First-principles data

* AlN(10-10), with one NH2 on each top Al and one H on each top N, C atom (in C2H3O2, which has no bond to the surface; bonded to 2 O and C) of reacted acetic acid (split into C2H3O2 (with no bond to the surface) and H (on N)), coverage 1.08 per nm²: r2SCAN+rVV10 (remark: other products may be lower) smallest bonded C–O distance 1.26 Å, largest bond length d(C–O) 1.27 Å, r(C-C) 1.51 Å, height h above the top non-H atom of the adsorbate-free slab 1.5 Å